the gas-phase dissociative ionization e⁻ + ZnCl(OMe) → Zn(OMe)⁺ + Cl + 2 e⁻ was studied in ωB97M-V//ωB97X-D3(BJ) (remark: not checked against measurements), where its thermochemical threshold energy at 0 K equals 12.89 eV.

Pt2Te3 in R-3m (r2SCAN structure) was studied in HSE06 hybrid DFT (remark: without dispersion, so weakly bound layers or chains may lie too far apart), where its product ρλ of resistivity and mean free path (constant mean free path, along a) equals 23.9 ×10⁻¹⁶ Ω m², its product ρλ of resistivity and mean free path (constant mean free path, along c) equals 99.8 ×10⁻¹⁶ Ω m² and its product ρλ of resistivity and mean free path (constant mean free path, from the conductivity's mean over directions) equals 32.0 ×10⁻¹⁶ Ω m².